Within DFT (r2SCAN), a P$_\text{i}$ center in tantalum [Im$\bar{3}$m] (energetically preferred site, P with 6 neighboring Ta) is found to have a nearest P–Ta separation of 2.26 Å and a separation of the phosphorus atom from the closest ideal P-neighboring tantalum lattice site of 1.65 Å.